Calculated properties

An O atom (bonded to 2 In and 1 Ga; 2.62 Å from the defect) at interstitial H (charge -1; as a hydroxyl; nearest metals In at 2.5 Å, In at 2.5 Å, Zn at 2.5 Å, In at 2.8 Å and In at 3.0 Å) in amorphous InGaZnO_x (In/Ga/Zn molar ratio 4/1/1) was studied in r2SCAN meta-GGA (remark: such values missed their lab check; a learned potential made the glass; metals trap two of the electrons, and in HSE06 such forms are almost never as stable as charge +1; includes a lasting rearrangement of the glass), where its nuclear quadrupole coupling constant C_Q of ¹⁷O equals 4.62 MHz and its EFG asymmetry parameter η equals 0.71.

Within HSE06 on r2SCAN geometries, an O atom (bonded to 3 Ga; 3.01 Å from the defect) at an O vacancy (charge 0; the missing O was bonded to 1 In, 1 Ga and 1 Zn; nearest metals In at 1.3 Å, Ga at 1.7 Å, Zn at 3.2 Å, In at 3.4 Å and Zn at 3.5 Å) in amorphous InGaZnO_x (In/Ga/Zn molar ratio 1/2/1) (remark: such values missed their lab check; a learned potential made the glass; includes a lasting rearrangement of the glass) is found to have a nuclear quadrupole coupling constant C_Q of ¹⁷O of 6.56 MHz.